Computed values

At the rev-vdW-DF2 level, NiCp adsorbed on Al/Ni-terminated NiAl(110) precovered with 12.2 Al per nm² (slab area 1.64 × 10⁻¹⁴ cm² per cell) shows a net adsorbate charge (Bader partitioning of the electron density) of -2.58 e, a Δφ on adsorption of -0.40 eV and a maximum harmonic vibrational wavenumber of the adsorbate of 3122 cm^-1.
According to r2SCAN+rVV10, thiophene adsorbed on Mo(110), with half a layer of O in threefold hollows (2×1) (0.89 intact molecules per nm²) has a Bader net charge on the adsorbed molecule or its fragments of 0.12 e and a ΔΦ of -0.78 eV.
According to rev-vdW-DF2, Rh(CH3C(CH2)CH3)Cl2 on Al/Rh-terminated RhAl(110) (remark: some starts fell apart, so it may be short-lived) has a net adsorbate charge (Bader partitioning of the electron density) of -1.29 e, an adsorbate-induced work function change, one adsorbate per 1.01 nm² of -0.69 eV and a maximum harmonic vibrational wavenumber of the adsorbate of 3109 cm^-1.
At the rev-vdW-DF2 level, Si/Ti-terminated Ti5Si3(0001) with adsorbed cyclo-CH(SiI2)CHCHCHCH (remark: the surface itself rearranges; the program warned about an electronic state) shows a net adsorbate charge (Bader partitioning of the electron density) of -1.09 e, an adsorbate-induced work function change, one adsorbate per 1.44 nm² of -0.38 eV and a maximum harmonic vibrational wavenumber of the adsorbate of 3155 cm^-1.
According to rev-vdW-DF2, CH2CH surface species on a CoSi2(111) slab with silicon termination has a net adsorbate charge (Bader partitioning of the electron density) of -0.94 e, an adsorbate-induced work function change, one adsorbate per 1.12 nm² of -0.40 eV and a maximum harmonic vibrational wavenumber of the adsorbate of 3034 cm^-1.
According to rev-vdW-DF2, W(CH3)2* on Si-terminated t-WSi2(112) (remark: some starts fell apart, so it may be short-lived) has a net adsorbate charge (Bader partitioning of the electron density) of -1.30 e, an adsorbate-induced work function change, one adsorbate per 1.24 nm² of -0.67 eV and a maximum harmonic vibrational wavenumber of the adsorbate of 3039 cm^-1.
According to r2SCAN+rVV10, butanal adsorbed on Si(100)-(2×1), with one H on each dimer atom (0.85 intact molecules per nm²) (remark: at best metastable, as a reacted form is lower in r2SCAN+rVV10) has a Bader net charge on the adsorbed molecule or its fragments of -0.03 e and a VL shift upon adsorption of -0.60 eV.
According to r2SCAN+rVV10, EtOH adsorbed on bare bixbyite In2O3(111) (0.56 intact molecules per nm²) has a Bader net charge on the adsorbed molecule or its fragments of 0.02 e and a VL shift upon adsorption of -0.41 eV.
According to rev-vdW-DF2, the CH3NCCH adsorbate on Ru(10-11) has a net adsorbate charge (Bader partitioning of the electron density) of -0.79 e, an adsorbate-induced work function change, one adsorbate per 0.93 nm² of -0.84 eV and a maximum harmonic vibrational wavenumber of the adsorbate of 3044 cm^-1.
At the r2SCAN+rVV10 level, tricarbonyl(1,3-cyclohexadiene)ruthenium adsorbed on bare Cu(111) (1.14 intact molecules per nm²) (remark: at best metastable, as a reacted form is lower in r2SCAN+rVV10) shows a Bader net charge on the adsorbed molecule or its fragments of -0.34 e and a ΔΦ of -1.27 eV.
According to r2SCAN+rVV10, O3 adsorbed on fluorinated monoclinic ZrO2(-111), with 18.0 F per nm² (coverage 0.75 per nm², intact) (remark: the surface is metastable, as it has a lower form) has a Bader net charge on the adsorbed molecule or its fragments of 0.02 e and a VL shift upon adsorption of -0.36 eV.
At the r2SCAN+rVV10 level, Zn(acac)2 adsorbed on α-cristobalite SiO2(101) with 4.9 single silanols per nm² (0.61 intact molecules per nm²) shows a Bader net charge on the adsorbed molecule or its fragments of 0.08 e and a VL shift upon adsorption of -0.66 eV.
According to rev-vdW-DF2, Ru(CH3C(CH2)C(CH2)CH2)(CO)3 adsorbed on Ru/Si-terminated CsCl-type RuSi(110) has a net adsorbate charge (Bader partitioning of the electron density) of -0.84 e, an adsorbate-induced work function change, one adsorbate per 1.7 nm² of -0.18 eV and a maximum harmonic vibrational wavenumber of the adsorbate of 3179 cm^-1.
According to r2SCAN+rVV10, TiCl4 adsorbed on bare TiC(100) (coverage 0.82 per nm², intact) has a Bader net charge on the adsorbed molecule or its fragments of -0.67 e and a ΔΦ of 0.68 eV.
According to r2SCAN+rVV10, (benzene)(1,3-cyclohexadiene)ruthenium adsorbed on TiN(111), with a full layer of O in the places of the next N, and H on one O in three (1.08 intact molecules per nm²) (remark: an idealized termination) has a Bader net charge on the adsorbed molecule or its fragments of 0.04 e and a ΔΦ of 0.03 eV.
At the r2SCAN+rVV10 level, SiH3(NMe2) adsorbed on hydroxylated β-Ga2O3(010), with 5.8 terminal OH and 5.8 bridging OH per nm² (0.73 intact molecules per nm²) shows a Bader net charge on the adsorbed molecule or its fragments of 0.07 e and a VL shift upon adsorption of -0.37 eV.
According to rev-vdW-DF2, Ni(CO)4* on Ni/Si-terminated NiSi(111) with Si* preadsorbed at 5.2 nm⁻² (slab area 1.16 × 10⁻¹⁴ cm² per cell) (remark: the surface itself rearranges; an adsorbed state may be short-lived) has a net adsorbate charge (Bader partitioning of the electron density) of -2.49 e, a Δφ on adsorption of 0.19 eV and a maximum harmonic vibrational wavenumber of the adsorbate of 2049 cm^-1.
According to rev-vdW-DF2, AlH(CH3) adspecies on the Al termination of CuAl2(001) (theta phase) has a net adsorbate charge (Bader partitioning of the electron density) of 0.12 e, an adsorbate-induced work function change, one adsorbate per 1.46 nm² of 0.11 eV and a maximum harmonic vibrational wavenumber of the adsorbate of 3017 cm^-1.
According to r2SCAN+rVV10, SbMe3 adsorbed on hydroxylated α-Al2O3(0001), with 15.3 bridging OH per nm² (0.73 intact molecules per nm²) has a Bader net charge on the adsorbed molecule or its fragments of 0.04 e and a VL shift upon adsorption of 0.15 eV.
According to rev-vdW-DF2, CHCC/IrAl(110) with mixed Al/Ir termination has a net adsorbate charge (Bader partitioning of the electron density) of -1.36 e, an adsorbate-induced work function change, one adsorbate per 1.02 nm² of -0.16 eV and a maximum harmonic vibrational wavenumber of the adsorbate of 3056 cm^-1.
According to r2SCAN+rVV10, Si2H6 on an isolated monolayer of MoS2 (0.72 intact molecules per nm²) (remark: some Bader basins are ill defined) has a Bader net charge on the adsorbed molecule or its fragments of 0.00 e.
At the rev-vdW-DF2 level, Mo(N(CH3)2)2 adsorbed on Si-terminated tetragonal MoSi2(112) shows a net adsorbate charge (Bader partitioning of the electron density) of -1.07 e, an adsorbate-induced work function change, one adsorbate per 1.24 nm² of -0.95 eV and a maximum harmonic vibrational wavenumber of the adsorbate of 3018 cm^-1.
According to rev-vdW-DF2, Si2H6 on F-precovered Ir(111) (11.6 F/nm²) (slab area 1.03 × 10⁻¹⁴ cm² per cell) (remark: a pose with a barely broken bond is lower; an adsorbate has partly split; an adsorbed state may be short-lived; it may split as it lands) has a net adsorbate charge (Bader partitioning of the electron density) of 1.77 e, a Δφ on adsorption of -1.07 eV and a maximum harmonic vibrational wavenumber of the adsorbate of 2205 cm^-1.
At the r2SCAN+rVV10 level, Hf(NMe2)4 adsorbed on hydroxylated wurtzite ZnO(10-10), with 3.0 terminal OH, 3.0 bridging OH and 3.0 H2O per nm² (0.75 intact molecules per nm²) (remark: at best metastable, as a reacted form is lower in r2SCAN+rVV10) shows a Bader net charge on the adsorbed molecule or its fragments of 0.08 e and a VL shift upon adsorption of 0.12 eV.